DFT results

compound; symmetry; method; minimum optical phonon frequency ω_min at the Γ point (imaginary modes negative) [1/cm]
PbMg4S5; I4/mmm, #139; PET-MAD-S 1.6 (machine-learned potential); 57.53